First-principles data

Task: estimate the PBE result for W2GeSi3 (Cmmm).
Answer: average DOS within approximately ±0.4 eV of the Fermi level 0.168 states/eV per atom

Q: What does r2SCAN give for a bismuth-for-tin substitution in Cu2NiSnSe4 (I-4) (1 of 4 replaced)?
A: The average DOS within approximately ±0.4 eV of the Fermi level is 0.638 states/eV per atom.

Q: What does r2SCAN give for a sheet of TaSn2S3Se3?
A: The average DOS within approximately ±0.4 eV of the Fermi level is 0.224 states/eV per atom.

Task: estimate the PBE result for the neutral oxygen interstitial in Zr4C3N (R-3m) (supercell of 32 atoms).
Answer: average DOS within approximately ±0.4 eV of the Fermi level 0.198 states/eV per atom

Q: What does PBE+D3(BJ) give for Sc substituting for Ti in TiPtSe4 (P-3m1) (1 in 4)?
A: The average DOS within approximately ±0.4 eV of the Fermi level is 0.235 states/eV per atom.

Task: estimate the PBE result for O substituting for N (next to 2 Nb and 4 Ti) in Ti4NbN5 (C2/m) (1 in 15).
Answer: average DOS within approximately ±0.4 eV of the Fermi level 0.422 states/eV per atom

Task: estimate the RPBE result for a neutral Pd interstitial in L12 PdAu3 (Pm-3m) (32-atom cell).
Answer: average DOS within approximately ±0.4 eV of the Fermi level 0.376 states/eV per atom

Q: What does r²SCAN+D3(BJ) give for Sn2S2SeTe (P1)?
A: The average DOS within approximately ±0.4 eV of the Fermi level is 0.166 states/eV per atom.

Q: What does PBEsol give for a tantalum-for-tungsten substitution in W2ReO9 (P-3m1) (25% Ta doping)?
A: The average DOS within approximately ±0.4 eV of the Fermi level is 0.112 states/eV per atom.

Q: What does rev-vdW-DF2 give for TaWSe2Te2 (P3m1) (remark: doubtful: the average over energy may be far from the value at the Fermi level itself, and can even change the other way)?
A: The average DOS within approximately ±0.4 eV of the Fermi level is 0.434 states/eV per atom.

Task: estimate the PBEsol result for Ti2GaAl (Pmmm).
Answer: average DOS within approximately ±0.4 eV of the Fermi level 0.825 states/eV per atom

Task: estimate the AM05 result for a 2D form of HfTiTe3Se.
Answer: average DOS within approximately ±0.4 eV of the Fermi level 0.340 states/eV per atom